DFT results

- Sr₃Al₂TiO₉ in P3̄m1, No. 164: r2SCAN meta-GGA volume per atom 11 Å³ per atom
- NaAg2SnCl8 in P2/m: r2SCAN+rVV10 b-axis hole effective mass 3.6 mₑ
- Ir₂ZnB₂ in I4/mmm, No. 139: r2SCAN meta-GGA imaginary part of the interband dielectric function at 3 eV 16, imaginary part of the interband dielectric function at 5 eV 9.4
- K₃Yb(BO₃)₂ in Pnnm, No. 58: r2SCAN meta-GGA formation energy per atom -2.6 eV/atom
- SrMn₂Si₂ in I4/mmm, No. 139: r2SCAN meta-GGA closest Si–Si contact distance 2.52 Å, minimum Mn–Si interatomic distance 2.53 Å, minimum Sr–Si interatomic distance 3.26 Å
- ThTc₂Si₂ in I4/mmm, No. 139: r2SCAN meta-GGA unscreened Drude ħω_p 4.43 eV, minimum unscreened plasma energy over polarizations 4.06 eV, energy of the lowest-lying plasmon 6.37 eV, solar energy absorption of an opaque layer 47 %, daylight transmittance of a 10 nm film 36 %, spectral extent of optical hyperbolicity 0.00 eV
- C₈H₄F₄N₂O₄ in C2/c, No. 15: r2SCAN+rVV10 valence-band separation Ev1 − Ev2 0.17 eV
- Y2Mn17C3 in R3: r2SCAN meta-GGA average Bader charge of Y 1.76 e, average Bader charge of Mn 0.09 e, average Bader charge of C -1.66 e
- SrDySi₄N₇ in P6₃mc, No. 186: r2SCAN meta-GGA me* (∥ ab) 0.44 mₑ, conduction-band effective mass along c 0.61 mₑ
- Na₂NdDyS₄ in P2/m, No. 10: HSE06 hybrid DFT (remark: 4f levels left out) calculated minimum direct energy gap 3.11 eV
- Ca₂MgZnN in P4/mmm, No. 123: r2SCAN meta-GGA per-atom electron population of the occupied Zn(3d) states 10, band center ε_3d − EF of occupied Zn states -7.19 eV, per-atom electron population of the occupied N(2p) states 4.9, band center ε_2p − EF of occupied N states -2.67 eV
- Mg₆Rh₅Ga in Immm, No. 71: r2SCAN meta-GGA spectral extent of optical hyperbolicity 0.00 eV, mean interband ε″ (800–2500 nm) 41